First-principles data

Formula  Symmetry  Method  Mean magnitude of the group velocity on the Fermi surface [10⁵ m/s]
ZnAuNi2  I4/mmm, #139  DFT (PBEsol)  2.954